Computed values

We ran GGA-PBEsol on In2NY6 (111) (space group Fm-3m, No. 225) (16.6 Å film) and found that its calculated energy band gap is 0.00 eV.